Calculated properties

Ba2PI (11-20) surface (space group #166), 11.7 Å slab; HSE12+SOC; ionization potential 3.51 eV
Zn5S3Se2 (space group Imm2), (100) surface, 3.9 Å film; r2SCAN; ionization potential 6.22 eV
Sc2Te3 (11-20) surface (space group #148), 3.5 Å slab; PBEsol; ionization potential 4.96 eV
La2ZnCrO6 (11-20) surface (space group #148), 5.5 Å slab; HSE06; ionization potential 5.96 eV
Ba3Cu2O5 (0 1 0) surface (space group #71), 4.0 Å slab; PBEsol; ionization potential 3.25 eV
AgZnVO4, thin (100)-oriented layer, roughly 8 Å in thickness, outermost O sites occupied by S; HSE06; ionization potential 7.13 eV
V2CdBr6, sheet; HISS; ionization potential 7.43 eV
ScIn3S6 (0 1 0) surface (space group #11), 5.7 Å slab; PBEsol; ionization potential 6.25 eV